First-principles data

crystal; system; theory; remark; result
O vacancy adjacent to the Si(001)/SiO2 interface in model 2; 1.4 Å into the Si from interface 1, total charge 0, reaction: Si-Si + H2O → Si-OH + H-Si; r2SCAN + harmonic transition-state theory; "one path at one site in one model; may include a change elsewhere in the stack; only H's modes are counted, with one too many at the saddle; no tunnelling; not checked against measurements"; "deuterium kinetic isotope effect (kH/kD) on the forward rate constant at 125 °C 2.2; deuterium kinetic isotope effect (kH/kD) on the forward rate constant at 400 °C 1.5; KIE (kH/kD) of the reverse reaction at 125 °C 0.9; KIE (kH/kD) of the reverse reaction at 400 °C 0.9"
ordinary oxygen site in the vicinity of the interface of amorphous SiO2 on amorphous InGaZnO4; 4.2 Å into the amorphous InGaZnO4 from interface 1, total charge +1, reaction: O-H → H on another O, sought towards the channel's middle; r2SCAN + harmonic transition-state theory; "one path at one site in one model; the reactants have a lower arrangement; only H's modes are counted, with one too many at the saddle; no tunnelling; not checked against measurements"; "deuterium kinetic isotope effect (kH/kD) on the forward rate constant at 125 °C 2.5; deuterium kinetic isotope effect (kH/kD) on the forward rate constant at 400 °C 1.6"
threefold-coordinated Si atom (O_3≡Si•) near the interface of SiO2 on polar 4H-SiC faces; 4.6 Å into the amorphous SiO2 from interface 1, the Si face, (0001), of 4H-SiC against SiO2, total charge 0, reaction: Si-H → bare Si + H on a nearby anion; r2SCAN + harmonic transition-state theory; "one path at one site in one model; only H's modes are counted; no tunnelling; the same calculation in HSE06 missed its lab check"; "deuterium kinetic isotope effect (kH/kD) on the forward rate constant at 125 °C 2.1; deuterium kinetic isotope effect (kH/kD) on the forward rate constant at 400 °C 1.7; KIE (kH/kD) of the reverse reaction at 125 °C 3.8; KIE (kH/kD) of the reverse reaction at 400 °C 2.4"